First-principles data

We ran r2SCAN on an O atom (bonded to 2 Ga and 1 Zn; 3.42 Å from the defect) at interstitial H (charge -1; as a hydroxyl; nearest metals Ga at 2.5 Å, Ga at 2.7 Å, In at 2.7 Å, Zn at 2.7 Å and Ga at 2.8 Å) in am-InGaZnO4 (remark: such values missed their lab check; a learned potential made the glass; it may ionize in a larger cell; metals trap two of the electrons, and in HSE06 such forms are almost never as stable as charge +1; includes a lasting rearrangement of the glass) and found that its quadrupole coupling C_Q of ¹⁷O is 5.82 MHz and its field-gradient asymmetry η is 0.40.